First-principles data

Li2SrSnTe4 (lithium strontium tin telluride) (I-42m, No. 121), tellurium vacancy; the study of a defect (r²SCAN+rVV10, against HSE06's band edges); defect formation enthalpy at mid-gap E_F under the growth conditions most favourable to the defect: 1.28 eV